Computed values

orthorhombic AcPd<sub>2</sub>Ga in Pnma
functional: r2SCAN meta-GGA
net spin moment: 0.00 μB per atom

K2SnO2 in P212121
functional: HSE06 hybrid DFT
computed energy band gap: 3.18 eV

rhombohedral Ac<sub>2</sub>AsTe in R-3m
functional: DFT (PBEsol)
crystallographic density D<sub>x</sub>: 8.02 g/cm3
DOS at the Fermi level: 0.41 per eV per atom

cubic lanthanum monosulphide in Pm-3m, (100) face
functional: r2SCAN meta-GGA
specific surface energy: 0.97 J/m²

triclinic SnMoO<sub>5</sub> in P-1
functional: r2SCAN meta-GGA
net spin moment: 0.00 μB per atom

orthorhombic BaNiP in Pnma, compare: structure
functional: DFT-LDA
DFT-LDA atomic volume: 21.30 Å^3/atom
LDA-calculated formation enthalpy ΔH<sub>f</sub> at 0 K: -0.924 eV per atom

Mn5Si3-type Y<sub>5</sub>Si<sub>3</sub>
functional: r2SCAN meta-GGA
net spin moment: 0.00 μB per atom

rhombohedral ordered Mg<sub>0.5</sub>Hg<sub>0.5</sub>O in R-3m
functional: G0W0 with the Bethe-Salpeter equation (from r2SCAN)
remark: estimated for the indirect exciton, with the direct one at 3.60 eV
computed optical band gap (G0W0-BSE): 3.09 eV

Ni5Al in P2/m
functional: DFT (PBE)
max. atomic moment: 0.67 μ_B
magnetisation μ<sub>0M</sub>: 0.35 T
absolute DOS spin polarization at E<sub>F</sub>: 67 %
E(lowest non-FM order) − E(FM): 20 meV per magnetic atom

orthorhombic ZrAsTe in Immm
functional: r2SCAN+rVV10
net spin moment: 0.00 μB per atom

monoclinic AcIr<sub>3</sub>B<sub>2</sub> in C2/m
functional: r2SCAN meta-GGA
volume per atom: 16.3 Å^3/atom

rhombohedral Ti<sub>2</sub>VB<sub>2</sub>C<sub>2</sub> in R3m
functional: DFT (PBEsol)
volume per atom: 8.9 Å^3/atom

rhombohedral ZrBH in R-3m
functional: DFT (PBEsol)
heat of formation: -0.87 eV per atom

orthorhombic Ra<sub>2</sub>Sc<sub>2</sub>O<sub>5</sub> in Ima2
functional: r2SCAN meta-GGA
computed energy band gap: 2.69 eV

monoclinic monocalcium dialuminate in C2/c
functional: DFT (PBEsol)
crystallographic density D<sub>x</sub>: 2.89 g/cm3
measured: density 2.91 g/cm³ (293 K)

orthorhombic Li<sub>2</sub>CdCl<sub>4</sub> in Imma
functional: r2SCAN meta-GGA
heat of formation: -1.77 eV per atom

rhombohedral CaSm<sub>2</sub>CF<sub>4</sub> in R-3m
functional: r2SCAN meta-GGA
heat of formation: -3.23 eV per atom

PtBe2 in Fd-3m
functional: DFT (PBE)
heat of formation: -0.46 eV per atom

hexagonal Li<sub>3</sub>OI in P6<sub>3</sub>/mmc
functional: r2SCAN+rVV10
crystallographic density D<sub>x</sub>: 3.09 g/cm3
energy above the convex hull of competing phases: 89 meV atom⁻¹
cohesive energy: 3.49 eV per atom

EuHfN2 in R-3m
functional: r2SCAN meta-GGA
crystallographic density D<sub>x</sub>: 10.91 g/cm3
energy above the convex hull of competing phases: -64 meV atom⁻¹
cohesive energy: 6.29 eV per atom
DOS at the Fermi level: 0.56 per eV per atom

orthorhombic Nd<sub>2</sub>Rh<sub>2</sub>CuGe<sub>3</sub> in Amm2
functional: r2SCAN meta-GGA
volume per atom: 19.0 Å^3/atom

tetragonal La<sub>2</sub>MgNi<sub>2</sub> in P4/mbm
functional: r2SCAN meta-GGA
heat of formation: -0.25 eV per atom

rhombohedral PdHfF<sub>6</sub> in R-3
functional: r2SCAN+rVV10
heat of formation: -3.05 eV per atom

hexagonal GdIr<sub>5</sub> in P6/mmm
functional: r2SCAN meta-GGA
remark: the magnetic order is undecided
net spin moment: 1.15 μB per atom

Ni2Np3B2N3 in I4/mmm, (001) surface
functional: RPBE
C adsorption energy (RPBE): 2.36 eV
ΔE_CH<sub>3</sub>* (RPBE): 0.79 eV
RPBE adsorption energy of C relative to that of CH<sub>3</sub>: 1.58 eV

LiErO2 in I41/amd
functional: DFT (PBEsol)
Hubbard-I f-to-conduction-band excitation energy: 6.2 eV

NaBiF6 in R-3
functional: HSE06 hybrid DFT
computed minimum direct energy gap: 5.34 eV

trigonal In<sub>2</sub>Zr<sub>4</sub>N<sub>3</sub> in P-3m1
functional: r2SCAN meta-GGA
volume per atom: 15.8 Å^3/atom

orthorhombic Al<sub>2</sub>TeSe<sub>2</sub> in Cmc2<sub>1</sub>
functional: r2SCAN+rVV10
net spin moment: 0.00 μB per atom

hexagonal La<sub>3</sub>Mg<sub>3</sub>Ni<sub>2</sub>Ag in P-62m, (21-30) face, non-spin-polarized
functional: r2SCAN meta-GGA
specific surface energy: 0.88 J/m²

Au<sub>3</sub>Pd/Re(0001) surface (T = 100 °C)
functional: VASP (RPBE)
center of the d band: -3.60 eV
lowest exchange energy E<sub>ex</sub> with the second layer: 1.04 eV
atop CO C-O stretch: 2064 cm^-1
T<sub>des</sub>: 184 K

monoclinic ThN<sub>2</sub>H<sub>2</sub> in P2<sub>1</sub>/m, (100) face
functional: r2SCAN+rVV10
specific surface energy: 0.62 J/m²